Calculated properties

- ordered Hf0.5Zr0.5O2 (#7), vacancy–C defect pair (V_{O}–C_{O}), polar orthorhombic phase, Hf and Zr in alternate (001) planes, charge +3, spin 1/2, on the O site with 1 Hf and 2 Zr at a mean 2.11 Å and the O site with 2 Hf and 1 Zr at a mean 2.11 Å, about C1 symmetry, nucleus: Zr with 6 O at 2.04 to 2.28 Å and 1 C at 2.27 Å, 2.27 Å from the atom with the most spin: hybrid DFT (HSE06) f-projected spin magnetization within the atom's PAW sphere 0.001 electrons
- methylated amorphous SiO2 (a model of SiOCH), with 2.8 Si-CH3 and 1.4 OH per nm², 3-hexyne adsorbed, 1.45 nm² cell: optB88-vdW//r2SCAN+rVV10 (remark: not checked against measurements; one patch of a glass that a learned potential made; the slab may have a lower form) molecular adsorption energy, E(surface + molecule) − E(surface) − E(molecule) -0.94 eV
- gas-phase silylation Si(CH3)3(N(CH3)2) + Si2H6 → CH3Si(CH3)2SiH3 + SiH3N(CH3)2: ωB97M-V//ωB97X-D3(BJ) quantum tunnelling correction factor at 100 °C from the Eckart model for the highest transition state 1, quantum tunnelling correction factor at 200 °C from the Eckart model for the highest transition state 1, quantum tunnelling correction factor at 300 °C from the Eckart model for the highest transition state 1, quantum tunnelling correction factor at 400 °C from the Eckart model for the highest transition state 1
- amorphous InGaZnO4 of low density (4.75 g/cm³), O atom (bonded to 2 In and 1 Ga at 1.83 to 2.13 Å), defect-free, quenched sample 1: DFT (r2SCAN) (remark: such values missed their lab check; a learned potential made the glass) ¹⁷O quadrupolar coupling constant C_Q 5.93 MHz, asymmetry parameter η of the electric field gradient tensor 0.07
- In2Ca2SrGe (#63), r2SCAN structure, axes a < b < c: DFT (r2SCAN) average Fermi velocity 5.23 ×10⁵ m/s
- the Σ49 (853)[-111] symmetric tilt grain boundary in diamond-cubic Si: DFT (PBEsol) (remark: from thin grains and few k-points, so it can be tenths of an eV off; a lower structure may exist; may depend on the cell's size) highest occupied level relative to the bulk VBM -0.11 eV, lowest unoccupied state energy referenced to the bulk conduction-band minimum 0.15 eV
- gas-phase dissociative ionization e⁻ + Si(OH)(OEt)3 → Si(OEt)3⁺ + OH + 2 e⁻: PBE0-D3(BJ)//ωB97X-D3(BJ) (remark: not checked against measurements) E_th (thermochemical, 0 K) 11.52 eV
- reaction Sc(CH3NC(CH3)NCH2)(Me-amd)2* → Sc(Me-amd)2* + CH3NC(CH3)NCH2* on Sc/Si-terminated ScSi(010) (axes c < a < b), Me-amd: N,N'-dimethylacetamidinate: optB88-vdW//rev-vdW-DF2 (remark: this method puts whole depositions too far uphill; the program warned about an electronic state) ΔE_rxn (species adsorbed separately) -0.34 eV